Computed values

* BeLiSb [No. 129]: PBEsol (remark: doubtful) total (electronic + ionic) dielectric constant 17.3
* CdGeN2 [R-3m]: PBEsol (remark: doubtful) total (electronic + ionic) dielectric constant 48.5
* YGaN2 [P3m1]: LDA (remark: doubtful) total (electronic + ionic) dielectric constant 13.8
* ordered LiZnAs₀.₇₅P₀.₂₅ [No. 215]: PBEsol (remark: doubtful) total (electronic + ionic) dielectric constant 17.3
* ordered RbBr₀.₇₅Cl₀.₂₅ [No. 221]: PBEsol total (electronic + ionic) dielectric constant 5.7 [measured: RbBr0.75Cl0.25 (alloy, Fm-3m): static permittivity = 5.08 (single crystal, 298 K)]
* C₂SiTi [No. 156]: PBEsol (remark: doubtful) total (electronic + ionic) dielectric constant 23.3
* AsK₄PZn [No. 160]: PBEsol (remark: doubtful) total (electronic + ionic) dielectric constant 8.6
* KSnP [P63mc]: PBEsol (remark: doubtful) total (electronic + ionic) dielectric constant 12.0
* Al₂As₂InP [No. 119]: PBEsol (remark: doubtful) total (electronic + ionic) dielectric constant 12.8
* cubic Rb₃Sb: PBEsol (remark: doubtful) total (electronic + ionic) dielectric constant 19.7
* CuAu-I Ga₀.₅Al₀.₅As: PBEsol (remark: doubtful) total (electronic + ionic) dielectric constant 13.6
* wurtzite InP [No. 186]: PBEsol (remark: doubtful) total (electronic + ionic) dielectric constant 14.1 [measured: InP (F-43m): static permittivity = 12.4 (300 K)]
* BeZnS2 [P3m1]: PBEsol total (electronic + ionic) dielectric constant 8.1
* Cu3Al2RhO6 [C2/m]: PBEsol total (electronic + ionic) dielectric constant 10.2
* PbZnS2 [P63mc]: PBEsol (remark: doubtful) total (electronic + ionic) dielectric constant 11.4
* half-Heusler FeSbTa: PBEsol total (electronic + ionic) dielectric constant 35.6
* BAlN2 [P-4m2]: PBEsol total (electronic + ionic) dielectric constant 10.3
* ordered Sn₀.₅Si₀.₅O₂ [No. 109]: PBEsol total (electronic + ionic) dielectric constant 47.0
* BaCd₃F₈ [No. 221]: LDA total (electronic + ionic) dielectric constant 8.7
* AlLiO₂ [No. 166], lattice parameters set to LiRhO₂ values: PBEsol total (electronic + ionic) dielectric constant 24.2
* ZnSiN2 [P3m1]: PBEsol+U (remark: doubtful) total (electronic + ionic) dielectric constant 10.0
* zinc-blende BP [No. 216], (001) biaxial strain, ε = -1.5%: PBEsol total (electronic + ionic) dielectric constant 9.5 [measured: unstrained BP (zincblende, F-43m): static permittivity = 11 (300 K)]
* LaScO3 [P-6m2]: PBEsol total (electronic + ionic) dielectric constant 16.6 [measured: LaScO3 (Pnma): static permittivity = 30 (298 K)]
* ordered Ba₀.₅Sr₁.₅NBr [No. 6]: PBEsol total (electronic + ionic) dielectric constant 18.1
* BGaPSb [No. 156]: PBEsol (remark: doubtful) total (electronic + ionic) dielectric constant 12.3
* AlGaN₃Sc [No. 156]: PBEsol total (electronic + ionic) dielectric constant 37.4
* Al₃As₂P [No. 156]: PBEsol total (electronic + ionic) dielectric constant 11.2
* Ba₂CuIO₂ [No. 166]: PBEsol total (electronic + ionic) dielectric constant 8.8
* BGa2AlN4 [P-42m]: PBEsol total (electronic + ionic) dielectric constant 10.3
* Al2PAs [I-42d]: PBEsol total (electronic + ionic) dielectric constant 11.0
* CaMgSi2O6 [R-3]: PBEsol total (electronic + ionic) dielectric constant 8.3 [measured: CaMgSi2O6 (diopside, C2/c): static permittivity = 8.6]
* cubic CeO₂, external pressure of 6 GPa: PBEsol total (electronic + ionic) dielectric constant 25.7 [measured: CeO2 (Fm-3m) at ambient pressure: static permittivity = 26 (bulk)]